Simulation summary

PdBiSb (P-1), (001) surface, 12.6 Å film / DFT-LDA / vacuum work function 4.15 eV